Calculations on Tl$_2$Mn$_3$Br$_8$ (No. 12) with r²SCAN+U+rVV10 yield an energy above hull of 49 meV/atom, a density of 4.91 g/cm³ and a formation energy with spin-orbit coupling of -1.103 eV/atom.

With r²SCAN+U, we obtain for NiScGaO$_4$ (No. 74) a mean Bader basin volume (Ni) of 8.7 Å³, a mean Bader basin volume (Sc) of 8.0 Å³, a mean Bader basin volume (Ga) of 8.9 Å³ and a mean Bader basin volume (O) of 12.5 Å³.

With r²SCAN+U shifted to the HSE06 gap, we obtain for Li$_2$CoSi$_2$O$_6$ (No. 43) a refractive index at long wavelengths of 1.62, an electronic permittivity of 2.61, a refractive index at 589 nm of 1.63, a birefringence at long wavelengths of 0.016, a birefringence at 589 nm of 0.018 and a Abbe number of 59.

With r²SCAN+rVV10 shifted to the HSE06 gap, we obtain for AgHg$_3$Cl$_8$ (No. 2) a calculated onset above band gap of 0.05 eV, an onset of direct absorption at 10 per μm of 1.69 eV, a direct absorption at 589 nm of 2.8 per μm and an efficiency of an ideal solar cell 0.5 μm thick by direct absorption of 22.2 %.

Calculations on BaSnAsO (No. 186) with r²SCAN+rVV10 yield a field gradient Vzz (As) of -23.2 ×10²¹ V/m², a field gradient's asymmetry (As) of 0.00, a quadrupole coupling size (As) of 174 MHz, a highest NQR line (As) of 87.2 MHz, a field gradient Vzz (O) of 7.33 ×10²¹ V/m² and a field gradient's asymmetry (O) of 0.00.

With HSE06, we obtain for SrCa$_2$IrO$_5$ (No. 71) a calculated least direct gap of 0.95 eV.

Calculations on CuMn3Cr2(PO4)6 (P1) with HSE06 yield a calculated band gap of 0.88 eV.

Calculations on SrLaMnTiO$_6$ (No. 1) with r²SCAN+U yield a calculated band gap of 1.30 eV.

Calculations on Ba$_3$InBi (No. 12) with r²SCAN+rVV10 yield a mean Bader basin volume (Ba) of 33.4 Å³, a mean Bader basin volume (In) of 51.8 Å³ and a mean Bader basin volume (Bi) of 57.9 Å³.

Calculations on Ca$_3$YZr$_2$N$_6$ (No. 12) with r2SCAN yield an elastic constant (C46) of 3.0 GPa.

Calculations on CaPtInSn (No. 12) with r2SCAN yield a field gradient Vzz (Ca) of -2.73 ×10²¹ V/m², a field gradient's asymmetry (Ca) of 0.99, a quadrupole coupling size (Ca) of 2.69 MHz, a highest NQR line (Ca) of 0.516 MHz, a field gradient Vzz (In) of 6.15 ×10²¹ V/m² and a field gradient's asymmetry (In) of 0.12.

Calculations on Fe2O(CO3)2 (P321) with HSE06 yield a calculated least direct gap of 4.31 eV.

Calculations on LaMgPt$_2$Ge$_2$ (No. 164) with r2SCAN yield a field gradient Vzz (La) of -2.63 ×10²¹ V/m², a field gradient's asymmetry (La) of 0.00, a quadrupole coupling size (La) of 13.1 MHz, a highest NQR line (La) of 2.81 MHz, a field gradient Vzz (Mg) of 0.73 ×10²¹ V/m² and a field gradient's asymmetry (Mg) of 0.00.

With r²SCAN+rVV10, we obtain for Ca2BiAs2 (P4/mbm) a unscreened plasma energy of free electrons of 3.16 eV, a least unscreened plasma energy over polarisations of 2.02 eV, a lowest plasmon of 1.66 eV, a width of clear window above plasmon of 0.00 eV, a plasmonic quality −ε1/ε2 at 633 nm of 0.23 and a sunlight absorbed by an opaque piece of 43 %.

With HSE06, we obtain for SrCe$_2$PN$_5$ (No. 140) a calculated least direct gap of 1.63 eV and a calculated band gap with spin-orbit coupling of 1.44 eV.

Calculations on ordered MgIn$_{3.75}$Ga$_{0.25}$ (No. 123) with r2SCAN yield a colour CIELAB (L*) of 96, a colour CIELAB (a*) of 0.00, a colour CIELAB (b*) of 0.00 and a colour CIELAB (C*) of 0.00.

Calculations on Hf$_3$SnN$_2$ (No. 194) with r2SCAN yield a unscreened plasma energy of free electrons of 3.85 eV, a least unscreened plasma energy over polarisations of 3.50 eV, a lowest plasmon of 16.08 eV, a plasmonic quality −ε1/ε2 at 633 nm of 0.25, a sunlight absorbed by an opaque piece of 39 % and a daylight through a 10 nm film of 17 %.

With r²SCAN+rVV10, we obtain for Ca$_3$Rh$_2$Bi$_3$ (No. 63) a reflectance (450 nm) of 37 %, a reflectance (550 nm) of 42 %, a reflectance (633 nm) of 47 % and a reflectance (650 nm) of 48 %.

Calculations on CrB$_3$ (No. 166) with r2SCAN yield a bulk modulus of 197 GPa.

Calculations on TaV$_2$Sn (No. 123) with r2SCAN yield a sizes of spin moments (with spin-orbit coupling, V) of 1.67 μB.

With r2SCAN, we obtain for the 121Sb Mössbauer spectrum of ZrSnSb (No. 129) an isomer shift against InSb (Sb) of 0.35 mm/s, a quadrupole coupling (Sb) of -2.36 mm/s, a field gradient Vzz (Sb) of 5.38 ×10²¹ V/m² and a field gradient's asymmetry (Sb) of 0.00.

Calculations on Sr$_2$GeSb$_2$ (No. 14) with r²SCAN+rVV10 yield an electrons per atom (filled shells, Ge 4s) of 1.5, a band centre from the valence band top (filled shells, Ge 4s) of -8.83 eV, an electrons per atom (filled shells, Ge 4p) of 2.9, an electrons per atom (filled shells, Sb 5s) of 1.7, a band centre from the valence band top (filled shells, Sb 5s) of -8.66 eV and an electrons per atom (filled shells, Sb 5p) of 4.3.

With r2SCAN, we obtain for RhIr$_5$Ga$_6$ (No. 65) a volume of 13.8 Å³ per atom.

With r2SCAN, we obtain for Mg4RhIn3 (P4/mmm) a states at the Fermi level per eV per atom of its element (Rh 4d) of 0.46, a states at the Fermi level per eV per atom of its element (In 5s) of 0.10 and a states at the Fermi level per eV per atom of its element (In 5p) of 0.45.

With r2SCAN, we obtain for ScV3B8 (P6/mmm) a mean Bader basin volume (Sc) of 9.2 Å³, a mean Bader basin volume (V) of 8.0 Å³ and a mean Bader basin volume (B) of 8.2 Å³.

Calculations on V2FePtN (P4/mmm) with r2SCAN yield a unscreened plasma energy of free electrons of 4.61 eV, a least unscreened plasma energy over polarisations of 4.51 eV, a lowest plasmon of 11.32 eV, a plasmonic quality −ε1/ε2 at 633 nm of 0.16, a sunlight absorbed by an opaque piece of 38 % and a daylight through a 10 nm film of 21 %.

Calculations on CsLuSe$_2$ (No. 166) with r²SCAN+rVV10 yield a volume of 30.6 Å³ per atom.

With r2SCAN, we obtain for TiNiIr$_2$ (No. 123) a field gradient Vzz (Ti) of -1.58 ×10²¹ V/m², a field gradient's asymmetry (Ti) of 0.00, a quadrupole coupling size (Ti) of 9.45 MHz, a highest NQR line (Ti) of 2.02 MHz, a field gradient Vzz (Ni) of 1.37 ×10²¹ V/m² and a field gradient's asymmetry (Ni) of 0.00.

Calculations on Sr$_2$MgPt$_4$Al$_3$ (No. 115) with r2SCAN yield a shear modulus of 23.5 GPa, a Young's modulus of 65.3 GPa, a Poisson ratio of 0.39, a density of 8.75 g/cm³, a hydrostatic bulk modulus of 96.3 GPa and a universal anisotropy index of 2.4.

Calculations on V2AuSn (I4/mmm) with r2SCAN yield a colour CIELAB (L*) of 77, a colour CIELAB (a*) of 1, a colour CIELAB (b*) of -1 and a colour CIELAB (C*) of 1.

Calculations on NaBi$_5$Nb$_4$O$_{18}$ (No. 8) with r2SCAN yield a mean Bader charge (Na) of 0.89 e, a mean Bader charge (Bi) of 1.99 e, a mean Bader charge (Nb) of 2.85 e and a mean Bader charge (O) of -1.24 e.

Calculations on FrTiVF6 (Imma) with r²SCAN+U yield a nearest neighbours (Ti–F) of 1.96 Å, a nearest neighbours (V–F) of 2.05 Å and a nearest neighbours (Fr–F) of 3.11 Å.